First-principles data

| crystal | system | functional | remark | result |
|---|---|---|---|---|
| one Cr atom on free-standing monolayer 1H-MoTe2 with one Te vacancy in the upper face | where it lands from above | r²SCAN+rVV10 | this method missed its lab check | out-of-plane position relative to the sheet centre plane 1.88 Å |
| single Zn atom on freestanding 1H-WS$_2$ monolayer with one S vacancy in the top S layer | landing site for approach from below | r²SCAN+rVV10 | this method missed its lab check | out-of-plane position relative to the sheet centre plane -4.40 Å |
| one Cu atom on free-standing monolayer 1H-WS2 with one S vacancy in the upper face | at the transition state for passing through | r²SCAN+rVV10 | - | out-of-plane position relative to the sheet centre plane -0.25 Å; Bader partial charge of copper 0.09 e; Hirshfeld spin population of Cu, N↑ − N↓ 0.14 Bohr magnetons; total spin magnetic moment 1 Bohr magnetons; nearest-neighbor Cu–S distance 2.17 Å; nearest-neighbor Cu–W distance 2.36 Å |
| one V atom on suspended single-layer 1H-MoS$_2$ with one O substituting for S on the upper side | at the transition state for crossing the sheet | r²SCAN+rVV10 | - | out-of-plane position relative to the sheet centre plane -0.23 Å; Bader partial charge of vanadium 1.27 e; Hirshfeld spin population of V, N↑ − N↓ 0.08 Bohr magnetons; total spin magnetic moment 1 Bohr magnetons; nearest-neighbor V–O distance 2.15 Å; nearest-neighbor V–S distance 2.29 Å |
| single Cs atom on freestanding 1H-MoS$_2$ monolayer with one S vacancy in the top S layer | at the transition state for crossing the sheet | r²SCAN+rVV10 | - | out-of-plane position relative to the sheet centre plane -0.81 Å; Bader partial charge of cesium 0.59 e; Hirshfeld spin population of Cs, N↑ − N↓ 0.03 Bohr magnetons; total spin magnetic moment 1 Bohr magnetons; nearest-neighbor Cs–Mo distance 2.63 Å; nearest-neighbor Cs–S distance 2.65 Å |
| single Mg atom on freestanding 1H-WSe$_2$ monolayer with one Se vacancy in the top Se layer | landing site for approach from below | r²SCAN+rVV10 | this method missed its lab check | out-of-plane position relative to the sheet centre plane -3.54 Å |
| single Ga atom on S-deficient freestanding monolayer 1H-MoS$_2$, two neighbouring S atoms removed from the top surface | landing site for approach from below | r²SCAN+rVV10 | this method missed its lab check | out-of-plane position relative to the sheet centre plane -3.43 Å |
| single Mo atom on freestanding 1H-WSe$_2$ monolayer with one Se vacancy in the top Se layer | landing site for approach from below | r²SCAN+rVV10 | this method missed its lab check | out-of-plane position relative to the sheet centre plane -3.51 Å |
| isolated Co atom on defective free-standing ML 1T-ZrS$_2$ (one V_S, upper S sublayer) | at the transition state for crossing the sheet | r²SCAN+rVV10 | - | out-of-plane position relative to the sheet centre plane 0.35 Å; Bader partial charge of cobalt -0.16 e; nearest-neighbor Co–Zr distance 2.35 Å; nearest-neighbor Co–S distance 2.44 Å; distortion energy of the sheet 0.38 eV |
| isolated Pt atom on defective free-standing ML 1T-HfSe$_2$ (one V_Se, upper Se sublayer) | landing site for approach from below | r²SCAN+rVV10 | this method missed its lab check | out-of-plane position relative to the sheet centre plane -0.92 Å |
| isolated Cr atom on defective free-standing ML 1T-ZrS$_2$ (one V_S, upper S sublayer) | in its adsorbed configuration, reached from the upper face | r²SCAN+rVV10 | this method missed its lab check | out-of-plane position relative to the sheet centre plane 2.28 Å |
| one Li atom on free-standing monolayer 1H-WS2 with a vacancy of one W and three of its S neighbours (cut from the upper face) | where it lands from above | r²SCAN+rVV10 | this method missed its lab check | out-of-plane position relative to the sheet centre plane 1.83 Å |